DFT results

Crystal & Space group & Case & Functional & Remark & E$_{surf}$ [J/m2] \\
\hline
Sn$_3$Pd$_2$RhY$_2$La & Amm2, #38 & (010) slab, 6.5 Å film & AM05 & doubtful: it includes the strain energy of another functional's geometry & 1.41 \\